Computed values

[PET-OMat-S (machine-learned potential)] sodium aluminum indium iodide Na4AlInI6 (C2/m): GH = 7.06 GPa, Young's modulus E in the Hill approximation = 18.18 GPa, highest phonon frequency at q = 0 for the cell used in the calculation = 148.6 cm^-1, mixing enthalpy with respect to Immm Na2AlI3 and Immm Na2InI3 = 0.467 meV/atom, Hill-averaged Poisson ratio = 0.288, speed of sound (longitudinal, polycrystalline) = 2.522 km/s
[HSE06 hybrid DFT] ReRh2 (Cmcm) (remark: without LO-TO splitting): highest optical phonon frequency at Γ = 266 cm^-1
[rVV10] HgB2C8N8 (P-3m1), (0001) biaxial strain, ε = -1.5% (remark: without LO-TO splitting): highest optical phonon frequency at Γ = 2269 cm^-1
[PET-OMAD-S (machine-learned potential)] copper zinc zirconium selenide Cu2ZnZrSe4 (I-4): lowest optical-branch frequency at the BZ center (negative for an imaginary mode) = 56.81 cm^-1